Calculations on orthorhombic AlCoCu in Pmmm with DFT-PBE (remark: doubtful: it includes the strain energy of another functional's geometry) yield an E_form of 0.3 eV atom⁻¹.

Calculations on monoclinic MgMnOS in Cm (+3.6% uniaxial deformation along [100], cell otherwise fixed) with DFT-PBE yield a max. atomic spin moment ms of 4.147 μ_B, an energy relative to the unstrained structure of 6.902 meV atom⁻¹ and a stress along the uniaxial loading direction (positive for tension) of 4.464 GPa.

With PET-OMat-S+D3(BJ) (machine-learned potential), we obtain for monoclinic BIn2N5Sc2 in Cm a lowest zone-centre optic mode frequency (negative when imaginary) of -350.8 cm⁻¹.

When unstrained MoP (hexagonal, P-6m2) is measured, the density is 7.34 g/cm³ (298 K). Calculations on hexagonal MoP in P6_3/mmc ((10-10) biaxial strain, ε = +1.5%) with DFT-PBEsol yield a lattice parameter c of 12.93 Å, a mass density of 7.319 g/cm^3, a mean nearest-neighbour (NN) spacing of 2.446 Å, a minimum first-shell distance around Mo of 2.442 Å, a longest Mo bond length in the first coordination shell of 2.470 Å and a (10-10) out-of-plane strain of -1.234 %.

With PBE+D3, we obtain for rhombohedral Cl3CsGe a hole conductivity effective mass (directional harmonic mean) of 0.219 m₀.

Calculations on cubic Se3W in Pm-3m with DFT-PBEsol yield an incompressibility of 83 GPa.

Calculations on Re2SSe2Te in P3m1 with PBE+D3(BJ) yield a mean atomic volume of 20 Å3/atom.

Calculations on NiAs-type BiNi in P6_3/mmc with DFT (LDA) yield a mean atomic volume of 18 Å3/atom.

With DFT-PBE, we obtain for trigonal Al2As3Ga in P3m1 ((0001) biaxial strain, ε = +2.4%) an energy relative to the unstrained structure of 12.08 meV atom⁻¹ and a mean biaxial stress (tension positive) of 3.287 GPa.

Calculations on orthorhombic Hf5N6Ta in Amm2 ((001) biaxial strain, ε = -0.8%) with SevenNet-0 (machine-learned potential) yield an energy relative to the unstrained structure of 2.125 meV atom⁻¹ and a mean biaxial stress (tension positive) of -3.685 GPa.

With GLLB-SC, we obtain for AlPS4 in I222 (+0.8% biaxial strain in the (001) plane) a calculated direct gap Eg,dir of 4.587 eV.

With optB86b-vdW, we obtain for Hf3ZrS6Se2 in Pm (+3% biaxial strain in the (001) plane) a conduction-band effective mass of 0.59 m₀.

Experiment gives Co (Fm-3m) a saturation moment per atom of 1.7 μB (fcc, bulk phase value). Calculations on face-centered cubic Co with DFT (r2SCAN) yield a magnetic moment of 1.8 μB/atom.

Calculations on rhombohedral Al5As5In2Sb2 in R3m ((0001) biaxial strain, ε = +2%) with DFT-PBE yield a mean atomic volume of 28 Å3/atom.

With DFT-PBEsol, we obtain for cubic GeInMg in F-43m a DOS within ~0.2 eV of EF of 0.602 states/eV per atom, an average Fermi velocity of 8.152 10⁵ m/s, a C11 of 48.27 GPa, a C12 of 46.45 GPa, a C44 of -15.19 GPa and a Drude plasma energy ħω_p averaged over directions of 6.986 eV.

Calculations on Ta2VCN2 in P3m1 with SevenNet-l3i5 (machine-learned potential) yield a C44 of 109.7 GPa, a polycrystalline Poisson's ratio ν (Hill average) of 0.306, a polycrystalline longitudinal elastic wave velocity vl of 6.383 km/s, a speed of sound (shear waves, polycrystal) of 3.373 km/s and a Debye temperature from elastic wave velocities of 514.5 K.

Calculations on Y2HfNb in Pmm2 with PET-MAD-S 1.6 (machine-learned potential) (remark: without LO-TO splitting) yield a highest phonon wavenumber at q = 0 (without LO–TO splitting) of 164 cm⁻¹.

With DFT (r2SCAN), we obtain for tetragonal CaCl2 in P4_2/mnm a conduction-band effective mass of 0.90 m₀.

Calculations on Ge3Si8C in Cm with SCAN yield a calculated bandgap energy of 0.0 eV.

Calculations on cubic C4V3W in Pm-3m with MACE-MPA-0 (machine-learned potential) (remark: without LO-TO splitting) yield a highest phonon wavenumber at q = 0 (without LO–TO splitting) of 537 cm⁻¹.

With DFT-PBEsol, we obtain for rhombohedral CaGe2MgSi2 in R3m (uniaxially strained by -1.5% along [1-100]) a mean atomic volume of 21 Å3/atom.

Calculations on monoclinic Al6As5P in Cm with GFN1-xTB (tight binding) yield a mean atomic volume of 22 Å3/atom.

With PW91, we obtain for trigonal Pb2Se3Sn in P-3m1 (at 4 GPa) a lowest zone-centre optic mode frequency (negative when imaginary) of 54.26 cm⁻¹.

Calculations on a sheet of AlAu2GaSe2Te2 (lattice fixed to that of In2AlGaSe2Te2) with DFT-PBEsol (remark: doubtful) yield an electron work function of 4.9 eV.

Calculations on orthorhombic GeSe in Ibam (at 2 GPa) with PET-OMat-S (machine-learned potential) yield an enthalpy relative to the rock-salt phase of 71.92 meV atom⁻¹.

In experiments on F2Mn (P42/mnm), the band gap is 9.0 eV (rutile) and the ordered moment is 5 μB (rutile, for Mn). With HSE03, we obtain for rutile F2Mn a calculated direct gap Eg,dir of 4.641 eV and a max. atomic spin moment ms of 4.638 μ_B.

Calculations on cubic FeRu in Pm-3m with PW91 yield a Debye temperature from elastic wave velocities of 429.2 K.

With DFT-PBEsol, we obtain for cubic CoFeNi2 in Fm-3m an E_form of 0.1 eV atom⁻¹.

Calculations on trigonal TaZr2 in P3m1 with EAM (force field) yield a G_VRH of 41.81 GPa, a polycrystalline Young's modulus (Hill) of 113.3 GPa, a C11 of 205.6 GPa, a C12 of 105.3 GPa, a C13 of 84.15 GPa and a C33 of 213.6 GPa.

Calculations on trigonal BrCuILi in P3m1 with PET-MAD-S 1.6 (machine-learned potential) yield an incompressibility of 30 GPa.

When As (rhombohedral, R-3m) is measured, the Debye temperature is 290 K (calorimetric). With DFT-PBE, we obtain for cubic As in Pm-3m a polycrystalline Poisson's ratio ν (Hill average) of 0.288, a polycrystalline longitudinal elastic wave velocity vl of 4.623 km/s, a speed of sound (shear waves, polycrystal) of 2.522 km/s and a Debye temperature from elastic wave velocities of 306.1 K.

With DFT-PBE, we obtain for orthorhombic HfO6Pb2Ti in Pmm2 ((001) biaxial strain, ε = -0.5%) an energy relative to the unstrained structure of 0.390 meV atom⁻¹ and a mean biaxial stress (tension positive) of -0.767 GPa.